Computed values

## gaseous BiI3⁻, doublet, anion of: bismuth triiodide
ωB97X-D3(BJ) results
shortest Bi-I distance (center to ligand): 2.783 Å
longest Bi-I distance (center to ligand): 2.975 Å
smallest I-Bi-I angle: 100 degrees
largest I-Bi-I angle: 160 degrees